First-principles data

With DFT-r2SCAN, we obtain for an O atom (bonded to 3 In and 1 Zn; 3.28 Å from the defect) at interstitial H (charge +1; as a hydroxyl; nearest metals Zn at 2.4 Å, In at 2.7 Å, In at 2.7 Å, Zn at 2.8 Å and In at 2.9 Å) in amorphous In-Zn oxide (In:Zn = 2:1) (remark: such values missed their lab check; a learned potential made the glass; includes a lasting rearrangement of the glass) a quadrupole coupling C_Q of ¹⁷O of 2.60 MHz and a field-gradient asymmetry η of 0.84.